Simulation summary

[r²SCAN and r²SCAN+rVV10] C₅H₁₁KO₈S (P2₁, monoclinic): largest ω_LO among the polar modes = 3630 cm^-1